Computed values

compound  functional  remark  shortest distance to an Ti atom at the most stable adsorption site [Å]  adatom z coordinate at its ground-state site, with the clean surface's topmost atom at z = 0 [Å]  adatom spin moment magnitude (Hirshfeld) at the preferred adsorption site [Bohr magnetons]
lone B ad-atom on Ti(0001)  DFT (PBEsol)  the adatom is metastable, as it's lower once it enters or rearranges the surface; the program warned about an electronic state  2.10  0.95  0.00